Computed values

Within DFT (r2SCAN), Nb27O (I4/mmm) (no spin) is found to have a formation energy of -0.2 eV/atom.
KBi5Nb4O18 (Cm) was studied in r2SCAN+rVV10, where its formation energy equals -2.3 eV/atom.
Fe5Zn3 (Cmmm) was studied in DFT (r2SCAN), where its formation energy equals 0.0 eV/atom.
RbCu2VS4 (Ama2) was studied in DFT (r2SCAN), where its formation energy equals -1.0 eV/atom.
TlCu4Te3 (P4/mmm) was studied in DFT (r2SCAN), where its formation energy equals -0.1 eV/atom.
Mn2Mo3O8 (P63mc) was studied in DFT (r2SCAN), where its formation energy equals -2.1 eV/atom.
Within HSE06+D3, CdIn2SiAs4 (I-42m) is found to have a formation energy of -0.2 eV/atom.
La2MgTiO6 (P21/c) was studied in r2SCAN+rVV10, where its formation energy equals -3.6 eV/atom.